Calculated properties

Calculations on Sc3Te (P4/mmm) with r²SCAN yield an ε2^inter(0.5 eV) of 37, an ε2^inter(0.75 eV) of 26, an ε2^inter(1 eV) of 18, an ε2^inter(1.25 eV) of 16, an ε2^inter(1.5 eV) of 13 and an ε2^inter(2 eV) of 10. Calculations on Mn2GaS4 (Fd-3m) with r²SCAN yield a magnetic moment at the Mn site of 4.10 μB and a magnetic moment at the Ga site of 0.05 μB. With r²SCAN, we obtain for BaHI3O9 (P21/c, no. 14) a Vzz(Ba) of -5.87 ×10²¹ V/m², a η of the EFG at Ba of 0.67, an abs(CQ) for Ba of 33.5 MHz, a highest nuclear quadrupole resonance frequency of barium of 17.9 MHz, a Vzz(H) of 3.71 ×10²¹ V/m² and a η of the EFG at H of 0.06. Calculations on NaUF5 (P21/c, no. 14) with r2SCAN+U yield an avg. Bader charge (Na) of 0.92 e, an avg. Bader charge (U) of 2.86 e and an avg. Bader charge (F) of -0.75 e. Calculations on LaMgSn (P63/mmc, no. 194) with r²SCAN yield a volume-normalized absorption cross section of a small nanosphere in water (400–700 nm) of 14 μm²/μm³ and a volume-normalized absorption cross section of a small nanosphere in water (700–1350 nm) of 4.0 μm²/μm³. Calculations on PdPt2Zn (P4/mmm, no. 123) with r²SCAN yield an E_f of -0.3 eV atom⁻¹. With r²SCAN, we obtain for Sc3P2Se (I4/mmm) a Sc 3d orbital occupancy per atom of 1.8, a barycentre of the filled part of the Sc 3d band referenced to the Fermi energy of -3.35 eV, a P 3p orbital occupancy per atom of 4.1, a barycentre of the filled part of the P 3p band referenced to the Fermi energy of -3.22 eV, a Se 4p orbital occupancy per atom of 4.7 and a barycentre of the filled part of the Se 4p band referenced to the Fermi energy of -5.03 eV. With r2SCAN+rVV10, we obtain for HfZr3S8 (R-3m) a density of states effective mass for electrons of 1.0 m_e, a conduction-band effective DOS at 300 K of 2.5e+19 cm^-3, an energy distance from the lowest conduction band to the next of 0.02 eV, an effective mass of holes of 0.89 m_e, a mh* (DOS) of 3.1 m_e and a VB effective density of states at 300 K of 1.4e+20 cm^-3. Calculations on Hf3Zn2Al (P4/mmm) with r²SCAN yield an average Bader volume of Hf of 17.1 Å3, an average Bader volume of Zn of 18.6 Å3 and an average Bader volume of Al of 19.4 Å3. With r²SCAN, we obtain for NbIrCuGa (F-43m) a Ga 4s orbital occupancy per atom of 1.1, a gallium 4s band centre (filled states only, valence band top at zero) of -7.73 eV, a Ga 4p orbital occupancy per atom of 2.6 and a gallium 4p band centre (filled states only, valence band top at zero) of -3.86 eV. With r2SCAN shifted to the HSE06 gap, we obtain for BaMg2F8 (C2/m, no. 12) a n(0) of 1.51, an ε_inf of 2.28, a real refractive index (589 nm) of 1.53, a long-wavelength birefringence of 0.179, a birefringence Δn at 589 nm of 0.204 and an Abbe no. of 36. Calculations on FeVO4 (P-1) with r2SCAN+U+rVV10 shifted to the HSE06 gap yield a n(0) of 2.25, an ε_inf of 5.05, a real refractive index (589 nm) of 2.36, a long-wavelength birefringence of 0.125, a birefringence Δn at 589 nm of 0.144 and an Abbe no. of 15.